DFT results

According to transition-state theory on r2SCAN+rVV10, the reaction O-Ti(OtBu)3* + H2O → O-Ti(OH)(OtBu)2* + tBuOH (co-reactant's ligand exchange; following O-H* + Ti(OtBu)4 → O-Ti(OtBu)3* + tBuOH; the grafted Ti is bonded to one O of the surface) on hydroxylated α-cristobalite SiO2(101) (single silanols, 4.9 OH/nm²) (periodic cell with a 1.63 nm² cross section) (remark: this method missed its lab check on barriers; a higher saddle may lie on the way; the products lie above the transition state) has a log10(k/s⁻¹) from the adsorbed state at 300 °C of 8.2 and a log10(k/s⁻¹) from the adsorbed state at 400 °C of 8.7.